Crystal	Case	Method	Remark	Core-level Cl 2p3/2 binding energy (from the vacuum level of the adsorbate-free surface, calibrated to one measured line) [eV]
amorphous HfO₂ surface at a coverage of 6.7 OH per nm²	Cl atom (in Cl5W; bonded to W; Cl-W 2.27 Å; one of 3 alike) of reacted WCl6 (split into Cl5W (on Hf and O) and Cl (on Hf)), at a coverage of 0.84/nm²	PBEsol ΔSCF on r²SCAN+rVV10 geometries	its lab check passed, but had no case like this; one small patch, and a learned potential made the glass; other products may be lower; less sure, as electrons probably drifted into a level that the hole pulls down	204.13
α-cristobalite SiO₂(101) with 4.9 Q³ silanols/nm²	Cl atom (in Cl2H2NV; bonded to V; one of 2 alike) of the adsorbed product of the step O-VCl3* + NH3 → O-VCl2(NH2)* + HCl (earlier: VCl4 binds at O-H and loses Cl as HCl), at a coverage of 0.61/nm²	HSE06 ΔSCF on r²SCAN+rVV10 geometries	its lab check passed, but had no case like this; the product may have lower forms	204.95